{"compound": "Si(100)(2×1)-Cl, one Cl atop each dimer atom", "system": "etch step (*Si)SiCl3 + Cl2(g) → *SiCl + SiCl4(g) (Cl2 breaking the last Si-Si back bond; once the site has reacted with 2 Cl2; Ge in place of one of the site's Si neighbours), 1.18 nm² surface cell", "method": "r²SCAN+rVV10", "remark": "not checked against measurements; includes the strain of a crowded layer", "net reaction energy including product desorption, relative to the separated reactants [eV]": -4.53}